formula & space group & case & theory & remark & result \\
\hline
gas-phase reaction Al(CH3)I2 → AlI + CH3I & - & - & r2SCAN+rVV10//PBE0-D3(BJ) & not checked against measurements & molar enthalpy of reaction at 298 K 279.6 kJ mol⁻¹ \\
cleavage of the NCC–N bond in gas-phase C2N2 & - & parent molecule: cyanogen & CCSD(T)//ωB97X-D3(BJ) & not checked against measurements & ΔE_diss(0 K) 8.55 eV \\
substitutional nitrogen impurity (N_O) in low-density (5.53 g cm⁻³) amorphous InGaZnO4 & - & at an O site originally bonded to Ga at 1.90 Å, Zn at 2.02 Å, In at 2.11 Å, Zn at 2.12 Å, Fermi level at the conduction band minimum, against ½N2 and ½O2 & DD-PBE0 & a learned potential made the glass; not checked against measurements, and a related check on crystals missed; one site in one model & defect formation energy, q = +1 6.05 eV; defect formation energy, q = -1 3.30 eV \\
Mg substituting for In near the a-HfO2/a-In2O3 interface & - & 3.0 Å into the amorphous In2O3 from interface 1 & HSE06 & one site in one model; a metastable level; the glass itself may hold the carrier; includes a wider rearrangement of the stack; this method missed its lab check & (+1/0) charge transition level above the a-In2O3 VBM 1.96 eV \\
SiH2F* → SiHF* + H* on Mo(321) & - & - & harmonic transition-state theory on rev-vdW-DF2 & this method missed its lab check on barriers & log10 k_fwd (s⁻¹) at 200 °C 12.9; log10 k_fwd (s⁻¹) at 300 °C 13.0; log10 k_fwd (s⁻¹) at 400 °C 13.1; log10 of the backward rate constant in site⁻¹ s⁻¹ at 300 °C and unit coverages 9.3 \\
amorphous Ga2O3 & - & O atom (bonded to 3 Ga; 3.16 Å from the defect) at an O vacancy holding two H (charge +2; as one H on metal and a hydroxyl; the missing O was bonded to 4 Ga; nearest metals Ga at 1.8 Å, Ga at 2.1 Å, Ga at 2.2 Å, Ga at 2.4 Å and Ga at 3.3 Å) & r²SCAN & not checked against measurements; a learned potential made the glass; without the cell's charged background, about 0.2 eV higher per unit of positive charge; with the core hole its sign may differ & O 1s BE shift (initial state only) vs. mean O BE of the defect-free film 0.30 eV; initial-state chemical shift of the O 1s XPS binding energy from the same atom's defect-free value 0.17 eV \\
the gas-phase dissociation Co(CO)2(NO)⁺ → Co(CO)(NO) + CO⁺ & - & - & ωB97M-V//ωB97X-D3(BJ) & not checked against measurements; unsure, as CCSD(T) disagrees; spin-contaminated & fragmentation energy at 0 K 8.16 eV \\
bare Ru(0001) & - & C atom (in CH3AlCl; bonded to 3 H and Al) of reacted AlMeCl2 (split into CH3AlCl (on Ru) and Cl (on Ru)), coverage 0.99 per nm² & RPBE ΔSCF on r2SCAN+rVV10 geometries & not checked against measurements; other products may be lower & core-level C 1s binding-energy shift (relative to C bonded to 3 H and Al in gaseous AlMeCl2, after adding the adsorbate-free surface's work function) -2.40 eV \\
one Mo atom on free-standing monolayer 1H-WSe2 with two neighbouring empty Se columns & - & where it lands & r2SCAN+rVV10 & this method missed its lab check & out-of-plane distance from the centre plane of the sheet 1.48 angstrom \\
baddeleyite-type HfO2 & - & fluorine-carbon pair (FO–CO), in its lowest form at each charge & HSE06 & not checked against measurements & relaxation volume ΔV_rel of the -1 charge state, Fermi energy at the valence band edge 6.9 Å^3; relaxation volume ΔV_rel of the -1 charge state, Fermi energy at the conduction band edge 6.9 Å^3; linear strain dependence of the formation energy under in-plane biaxial tension on (001), defect charge -1, Fermi level pinned at the valence band edge -128 meV/%; dE^f/dε under [100] uniaxial tension, charge state -1, EF = EV -96 meV/% \\
post-reaction complex for the gas-phase ligand metathesis Pt(CH2CHCH2)2 + SiH2Cl2 → Pt(CH2CHCH2)Cl + SiH2ClCH2CHCH2 & - & singlet & ωB97X-D3(BJ) & - & S − S(separated reactants) at 298 K and 1 bar -164.1 J/(mol K); q_Hirshfeld (first reactant fragment) 0.32 e \\
non-crystalline SiO2 with 4.1 surface OH groups per square nanometer & - & reaction O-H* + MoO2Cl2 → O-MoO2Cl* + HCl at a full inhibitor layer of benzotriazole (bound by benzotriazole + OH* → C6H4N3* + H2O; 2.1 per nm²), 1.45 nm² cell & r2SCAN+rVV10 & one patch of a glass that a learned potential made; the slab has a lower form & H–Cl distance of the forming or breaking bond in the activated complex 1.53 angstrom; Mo–O distance of the forming or breaking bond in the activated complex 2.01 angstrom; smallest of 3 reacting O–H interatomic distances at the saddle point 1.06 angstrom; longest reacting O–H bond distance in the transition-state structure, of 3 1.38 angstrom; Mo–Cl distance of the forming or breaking bond in the activated complex 2.64 angstrom \\
Si–N scission by HF(aq) at Si(NH2)2-NH in cyclo-Si(NH2)2NH(SiH2NH)3 (Si3N4 cluster model) & - & 3 further explicit waters, etchant at 1 mol/L, associative path & ωB97M-V/SMD//B3LYP-D4 & this method missed its lab check & complexation free energy at 25 °C (reactant complex minus separated reactants) 6.7 kJ mol⁻¹; ΔG‡(TS1) vs. separated reactants (Si–F formation, 25 °C) 18.5 kJ mol⁻¹; ΔG(INT1, adduct) at 25 °C relative to separated reactants -49.1 kJ mol⁻¹; Gibbs free energy change from the separated reactants to the second intermediate, an adduct, at 25 °C 12.2 kJ mol⁻¹; ΔG‡ for H transfer via TS3 measured from the separated reactants at 25 °C 13.3 kJ mol⁻¹; Gibbs free energy of the third intermediate (adduct) relative to the separated reactants at 25 °C 4.0 kJ mol⁻¹ \\
the reaction SiH3SiH2* → SiH3* + SiH2* on Ni(111) & - & - & optB88-vdW//rev-vdW-DF2 & not checked against measurements & energy of reaction with all species adsorbed separately -1.13 eV \\
the gas-phase dissociative ionization e⁻ + IrH(PF3)4 → Ir(PF3)4⁺ + H + 2 e⁻ & - & - & ωB97M-V//ωB97X-D3(BJ) & not checked against measurements & thermodynamic threshold (T = 0 K) 10.61 eV \\
gas-phase reaction CoH(CO)4 → Co(CO)4 + H & - & - & a collision-limit estimate on CCSD(T)//PBE0-D3(BJ) & not checked against measurements; a large T1 diagnostic & maximum possible log10 k∞ at 200 °C, k∞ in s⁻¹ -13.2; maximum possible log10 k∞ at 300 °C, k∞ in s⁻¹ -7.9; maximum possible log10 k∞ at 400 °C, k∞ in s⁻¹ -4.2 \\
Si(100)-(2×1) surface with one NH2 and one H per dimer and all NH2 groups aligned on one side of the row & - & reaction N-H* + SiMe3(NMe2) → N-SiMe3* + HNMe2 (SiMe3(NMe2) = (dimethylamino)trimethylsilane), 1.18 nm² cell, gas at 10 Pa & transition-state theory on ωB97M-V//r2SCAN+rVV10 & not checked against measurements & Ea,des of the gaseous product at 250 °C (Arrhenius) 0.33 eV; lg(k_des/s⁻¹) for gaseous product desorption, T = 250 °C 12.4 \\
orthorhombic ZrAl & Cmcm & Zr–Al vacancy pair & r2SCAN + transition-state theory with r2SCAN vibrations & this method missed its lab check on diffusion in compounds; a lower path may exist; uses lower magnetic states in which it wasn't relaxed & log₁₀ of the defect's own diffusivity parallel to c (cm²/s, not multiplied by defect concentration) at 300 °C -10.9 \\
Rh(acac)(CO)2 adsorbed on Rh(111) precovered with 7.6 O per nm² & - & 1.57 nm² cell, acac: acetylacetonate & optB88-vdW//rev-vdW-DF2 & the same calculation in rev-vdW-DF2 missed its lab check on clean surfaces; the layer rearranges into a higher form than its reference, and a lower one may exist; the search may have missed a lower arrangement of the layer & adsorption energy (negative values indicate binding) -1.57 eV; change in adsorption energy relative to the clean surface (positive = weaker binding) 1.70 eV \\
tetragonal Al4Ca & I4/mmm & calcium on the aluminum site (CaAl), the 4d Al site & r2SCAN + defect scattering theory & not checked against measurements & direction-averaged residual resistivity per atomic percent in the dilute limit 15.1 μΩ cm per at.%; specific residual resistivity along the a axis (dilute limit) 10.5 μΩ cm per at.%; specific residual resistivity along the c axis (dilute limit) 24.3 μΩ cm per at.% \\
gaseous MeOH & - & name: methanol & CCSD(T)//ωB97X-D3(BJ) & - & ionisation energy (vertical) 11.09 eV; adiabatic ionization energy (AIE) 10.81 eV \\
surface-fluorinated bixbyite In2O3(111) (3.4 × 10¹⁴ bridging F/cm²) after HF uptake of 2.3 × 10¹⁴ cm⁻² & - & 1.78 nm² cell & HSE06//r2SCAN+rVV10 & a rebuilt layer, which a real surface needn't reach & E_vac(modified) − E_vac(unmodified), each relative to the potential deep in the slab 0.25 eV \\
the gas-phase ion-pair formation e⁻ + MoF2Cl → MoF2⁺ + Cl⁻ + e⁻ & - & - & r2SCAN-D4//ωB97X-D3(BJ) & not checked against measurements & thermodynamic threshold (T = 0 K) 9.53 eV \\
one added water molecule (whole or as two hydroxyls) in amorphous In-Ga oxide (In:Ga = 2:1) & - & at a site beside a void where it rests at charge 0 as two hydroxyls, with O bonded to Ga at 1.86 Å, In at 2.16 Å, and O bonded to Ga at 1.87 Å, In at 2.17 Å, Fermi level at the conduction band minimum, against water vapour & DD-PBE0 & a learned potential made the glass; not checked against measurements, and a related check on crystals missed; without dispersion; one site in one model & defect formation energy, q = 0 -0.68 eV \\
anatase-based superlattice with TiO2 and SiO2 layers parallel to the (001) plane & - & 3 and 1 cation planes in turn, stress-free, space group C2, the ideal anatase cell's axes a ≤ b, single domain at 0 K and fixed strain & r2SCAN+rVV10 with PBEsol's Born charges and ε∞ & this method missed its lab check & mean static dielectric constant ε0 19.0; ε⊥(ω = 0) normal to the layers 14.5; zero-frequency relative permittivity along a 21.2; b-axis static k value 21.2; total (ionic + electronic) dielectric constant in the c direction 14.7 \\
Ni(CH3C(O)CHC(CH2)O)(acac) adsorbed on Si-terminated NiSi2(111) & - & acac: acetylacetonate & rev-vdW-DF2 & some starts fell apart, so it may be short-lived & smallest bond length between Ni of the adsorbate and Si of the surface 2.33 angstrom; smallest bond length between C of the adsorbate and Si of the surface 1.97 angstrom; smallest bond length between O of the adsorbate and Si of the surface 1.68 angstrom; longest C-C bond length in the adsorbate 1.51 angstrom; longest Ni-O bond length in the adsorbate 1.93 angstrom; longest C-O bond length in the adsorbate 1.38 angstrom \\
selenium–tantalum neutral-atom pair in isolation & - & lowest electronic state found, the interaction energy over the bare nuclei's repulsion & scalar-relativistic r2SCAN & not checked against measurements; lacks spin-orbit coupling, which matters here & interatomic screening function at 1.6 Å separation 0.000416; interatomic screening function at 1.8 Å separation -1.62e-05; interatomic screening function at 2 Å separation -0.000231 \\
clean Si-Co-Si trilayer-terminated CoSi2(111) & - & N atom (in C8H24N4Ta; bonded to 2 C and Ta, and to Si of the surface) of reacted Ta(NMe2)5 (split into C8H24N4Ta (on Co and Si) and C2H6N (on Si)), coverage 0.91 per nm² & RPBE ΔSCF on r2SCAN+rVV10 geometries & not checked against measurements; other products may be lower & ΔEB(N 1s) relative to the site-averaged EB of N bound to 2 C and Ta in PDMAT vapor, after adding the adsorbate-free surface's work function 1.02 eV \\
gas-phase reaction Hf(CH3)2Cp2 + cyclo[OSiH2OSiH2OSiH2] → Hf(OSiH2OSiH2OSiH2(cyclo[CHCHCHCHCH]))(CH3)2Cp & - & second reactant: a molecular model of a siloxane ring of three Si; surface modeled: silica & PBE0-D3(BJ)//ωB97X-D3(BJ) & not checked against measurements & enthalpy change from reactants to products at 298 K 38.5 kJ mol⁻¹ \\
tetragonal CuAl2 & I4/mcm & phosphorus interstitial defect (P_i), under 1 bar each of PH3 and H2, if no compound forms & PBEsol on rescaled r2SCAN geometries & not checked against measurements & log₁₀ solubility of P (P/host atomic ratio) at 100 °C -11.8; log₁₀ solubility of P (P/host atomic ratio) at 400 °C -6.0; log₁₀ solubility of P (P/host atomic ratio) at 800 °C -3.2 \\
CoAl(001)/PbTiO3(001)/CoAl(001) capacitor (P4mm film, Co-terminated electrodes) under short-circuit boundary conditions & - & 17 cation planes thick, ending in PbO, CsCl-type CoAl strained to fit the film, abrupt single-domain model, planes counted from the interface that the polarization points away from & r2SCAN+rVV10 & not checked against measurements & average Bader charge of the cations in cation plane 13 1.43 e; average Bader charge of the cations in cation plane 14 2.29 e; average Bader charge of the cations in cation plane 15 1.42 e; average Bader charge of the cations in cation plane 16 2.25 e; average Bader charge of the cations in cation plane 17 0.97 e \\
hydrolysis of the Si–N bond in the silicon nitride cluster model Si(NH2)(OH)2-NH2 by water in aqueous solution & - & 3 further explicit waters, in pure water, an alternative to the lowest path found, associative path & DLPNO-CCSD(T)/CBS//B3LYP-D4 plus ωB97M-V/SMD solvation & this method missed its lab check; ωB97M-V's Si-N barriers are far below those from measured etch rates & Gibbs free energy barrier at 25 °C (largest rise from the reactants or any preceding minimum) 69.2 kJ mol⁻¹ \\